formula & functional & result \\
\hline
Fm-3m Ag(111) on F-43m GaSb(111)A & r2SCAN+rVV10 & shortest film–substrate distance 2.71 Å; potential step due to the interface dipole 0.535 eV \\
YbPd(111) [Pm-3m] on Al2O3(0001) [R-3c] & r2SCAN+rVV10 & shortest film–substrate distance 2.40 Å; potential step due to the interface dipole -0.477 eV \\
Cmcm BaPd(010) on F-43m BeS(110) & r2SCAN+rVV10 & shortest film–substrate distance 3.15 Å; potential step due to the interface dipole -1.30 eV \\
FeNi3(110) [Pm-3m] on ScAlN2(110) [Pmc2_1] [wurtzite (10-10)] & r2SCAN+rVV10 & shortest film–substrate distance 1.91 Å; potential step due to the interface dipole 1.35 eV \\
Fm-3m Au(100) on Immm Na2PtO2(011), fit 4 & r2SCAN+rVV10 & shortest film–substrate distance 2.72 Å; potential step due to the interface dipole 2.88 eV \\
CsH(110) [Fm-3m] on LaYO3(001) [Pnma] & r2SCAN+rVV10 & shortest film–substrate distance 2.39 Å \\
ZrPtGe(001) [Pnma] on KErTe2(0001) [R-3m] & r2SCAN+rVV10 & shortest film–substrate distance 3.33 Å; potential step due to the interface dipole 2.57 eV \\
Fm-3m YP(100) on F-43m ZnTe(100) & r2SCAN+rVV10 & shortest film–substrate distance 2.33 Å; potential step due to the interface dipole -0.852 eV \\
Ti(0001) [P6_3/mmc] on SrZn2As2(0001) [P-3m1], coincidence cell 2 & r2SCAN+rVV10 & shortest film–substrate distance 2.57 Å; potential step due to the interface dipole 1.15 eV \\
Pm-3m NbIr3(110) on Cmm2 V2MoO8(010) & r2SCAN+rVV10 & shortest film–substrate distance 2.10 Å; potential step due to the interface dipole -2.04 eV \\
Fm-3m LiI(111) on R-3m B(10-11) & r2SCAN+rVV10 & shortest film–substrate distance 2.25 Å; potential step due to the interface dipole -1.22 eV \\
TbZn(110) [Pm-3m] on K2PtCl6(110) [Fm-3m] & r2SCAN+rVV10 & shortest film–substrate distance 2.66 Å; potential step due to the interface dipole -1.71 eV \\
IrO2(110) [P4_2/mnm] on BaS(100) [Fm-3m] & r2SCAN+rVV10 & shortest film–substrate distance 2.45 Å; potential step due to the interface dipole 2.42 eV \\
TmTl(110) [Pm-3m] on PbTiO3(100) [P4mm] & r2SCAN+rVV10 & shortest film–substrate distance 2.23 Å; potential step due to the interface dipole 0.479 eV \\
W2B(001) [I4/mcm] on Ba2ZrS4(001) [I4/mmm] & r2SCAN+rVV10 & shortest film–substrate distance 2.44 Å; potential step due to the interface dipole 2.98 eV \\
Cu(100) [Fm-3m] on ZrO2(110) [Pca2_1], coincidence cell 3 & r2SCAN+rVV10 & shortest film–substrate distance 1.96 Å; potential step due to the interface dipole 1.27 eV \\
Pt(110) [Fm-3m] on Bi2MgO6(110) [P4_2/mnm] & r2SCAN+rVV10 & shortest film–substrate distance 1.95 Å; potential step due to the interface dipole -1.40 eV \\
Al(111) [Fm-3m] on TlInS2(0001) [P6_3/mmc] & r2SCAN+rVV10 & shortest film–substrate distance 2.89 Å; potential step due to the interface dipole 0.483 eV \\
MoO2(100) [P4_2/mnm] on MgV2O6(001) [C2/m] & r2SCAN+rVV10 & shortest film–substrate distance 2.57 Å; potential step due to the interface dipole -0.130 eV \\
TiN(100) [Fm-3m] on RuIn3(001) [P4_2/mnm] & r2SCAN+rVV10 & shortest film–substrate distance 2.24 Å; potential step due to the interface dipole -1.12 eV \\
TaB2(10-11) [P6/mmm] on BaSe(100) [Fm-3m] & r2SCAN+rVV10 & shortest film–substrate distance 2.87 Å; potential step due to the interface dipole 1.77 eV \\
Na(110) [Im-3m] on YIr2(111) [Fd-3m] & r2SCAN+rVV10 & shortest film–substrate distance 2.90 Å \\
BaTe2(112) [I4/mcm] on Si(111) [Fd-3m] & r2SCAN+rVV10 & shortest film–substrate distance 2.60 Å \\
TiRu(110) [Pm-3m] on ZrO2(111) [Fm-3m] & r2SCAN+rVV10 & shortest film–substrate distance 1.94 Å; potential step due to the interface dipole 0.394 eV \\